Calculated properties

HSE06 at r²SCAN's lattice predicts that substitutional S on the O site in alpha-quartz silica (P3_221, #154) (C1 geometry, q = 0) has a mean distance from S to 2 Si neighbours (for the defect's S) of 2.073 Å.